Calculated properties

formula	space group	theory	result
Cs2PbGeO4	Pmmn	DFT-r2SCAN	ΔH_f -1.7 eV per atom
monoclinic RbK3Pt2As2	No. 6	DFT-HSE06	max abs(m) in Pt atomic spheres 0.15 Bohr magnetons; max abs(m) in As atomic spheres 0.14 Bohr magnetons
rhombohedral Sr2NF (strontium nitride fluoride)	No. 166	r²SCAN + SOC	VB spin splitting 0.00 meV; k-linear spin-splitting coefficient of the valence band 0.00 eV Å; SOC-induced conduction-band spin splitting 0.00 meV; SOC-induced spin-splitting parameter α (conduction band) 0.00 eV Å
monoclinic CsAsS2	No. 15	r²SCAN+rVV10	density of states effective mass for electrons 1.8 m₀; CB effective density of states at 300 K 6.3e+19 cm⁻³; energy separation to the next conduction band 0.13 eV; effective mass of a hole (m*_h) 4.3 m₀; DOS effective mass m*_DOS (holes) 10 m₀; hole effective density of states (Nv) at 300 K 8.3e+20 cm⁻³
tetragonal Y3MgAl2	No. 123	DFT-r2SCAN	imaginary part of the dielectric constant due to interband transitions at 3 eV 14; imaginary part of the dielectric constant due to interband transitions at 5 eV 4.2
monoclinic RbGd(SeO4)2	No. 12	DFT-r2SCAN	volume per atom 19 Å³ per atom
monoclinic Sc2PdGa2	No. 12	DFT-r2SCAN	volume per atom 19 Å³ per atom
Sr3Sb	Pnma	r²SCAN+rVV10	volume per atom 43 Å³ per atom